Calculated properties

According to r2SCAN+U, W$_{11}$VO$_{33}$ (space group P1, triclinic) has a cell volume per atom of 14 Å^3/atom.
According to r²SCAN, Co$_{6}$WGe (space group Fm-3m, cubic) has a cell volume per atom of 11 Å^3/atom.